DFT results

| Crystal | Space group | Functional | Result |
|---|---|---|---|
| Na2Al2SiSn | P4mm | PET-OMat-S (machine-learned potential) | lowest optical phonon at the zone centre (negative if imaginary) 74.94 cm⁻¹ |
| SiC | P3m1 | PET-OMat-S (machine-learned potential) | energy relative to the P63mc structure 0.03 meV/atom |